DFT results

Formula; Case; Functional; Result
gaseous Cd(OH)⁻; singlet, anion of: hydroxocadmium; ωB97X-D3(BJ); "harmonic frequency 1 of 3 (lowest to highest) 344 cm⁻¹; harmonic frequency 2 of 3 (lowest to highest) 460 cm⁻¹; harmonic frequency 3 of 3 (lowest to highest) 3842 cm⁻¹"
gaseous InF(OH)⁻; singlet, anion of: fluoro(hydroxo)indium; ωB97X-D3(BJ); "harmonic frequency 1 of 6 (lowest to highest) 150 cm⁻¹; harmonic frequency 2 of 6 (lowest to highest) 394 cm⁻¹; harmonic frequency 3 of 6 (lowest to highest) 419 cm⁻¹; harmonic frequency 4 of 6 (lowest to highest) 460 cm⁻¹; harmonic frequency 5 of 6 (lowest to highest) 703 cm⁻¹; harmonic frequency 6 of 6 (lowest to highest) 3849 cm⁻¹"